Computed values

formula, system, functional, remark, ECN of O, mean bond length around O [angstrom]
monoclinic (P21/c) Hf0.75Zr0.25O2 with Ca on 3.12% of the cation sites and compensating vacancies on 1.56% of the O sites, "stress-free, one quasi-random Hf23Zr8CaO63 cell", r2SCAN+rVV10, -, 3.4, 2.131
Sn-doped tetragonal Hf0.5Zr0.5O2 (P42/nmc) with 6.25% of the cation sites substituted, "coherent with the (111) plane of the polar phase at -2% biaxial strain, in its own most stable orientation, one SQS supercell (Hf15Zr15Sn2O64)", r2SCAN+rVV10, "the tetragonal cell is distorted, and is tetragonal only on average", 3.2, 2.125
polar orthorhombic (Pca21) Hf0.5Zr0.5O2 with Ce on 12.5% of the cation sites, "clamped to the polar phase's (001) plane at +2% biaxial strain, in its own lowest orientation, one quasi-random Hf14Zr14Ce4O64 cell", r2SCAN+rVV10, -, 3.3, 2.160
"HfO2, tetragonal, S.G. P42/nmc, cation sites 3.12% La and 3.12% P", "relaxed lattice parameters and positions (zero stress), one Hf30LaPO64 SQS, no configurational averaging", r2SCAN+rVV10, "the tetragonal cell is distorted, and is tetragonal only on average", 3.1, 2.098
antipolar orthorhombic (Pbca) Hf0.5Zr0.5O2 with Ga on 12.5% of the cation sites and compensating vacancies on 3.12% of the O sites, "clamped to the polar phase's (001) plane at +2% biaxial strain, in its own lowest orientation, one quasi-random Hf14Zr14Ga4O62 cell", r2SCAN+rVV10, -, 3.3, 2.127
antipolar Pbca phase of Hf0.25Zr0.75O2 with 3.12% Ge substitution on the cation sublattice, "relaxed lattice parameters and positions (zero stress), one Zr24Hf7GeO64 SQS, no configurational averaging", r2SCAN+rVV10, -, 3.4, 2.134
Ba/Mo co-doped orthorhombic Pbcn HfO2 with 6.25% Ba and 6.25% Mo on the cation sites, "relaxed lattice parameters and positions (zero stress), one Hf28Ba2Mo2O64 SQS, no configurational averaging", r2SCAN+rVV10, -, 2.7, 2.064
P21/c HfO2 with 3.12% of the cations replaced by Mg and 3.12% by Mo, "relaxed lattice parameters and positions (zero stress), one Hf30MgMoO64 SQS, no configurational averaging", r2SCAN+rVV10, -, 3.4, 2.116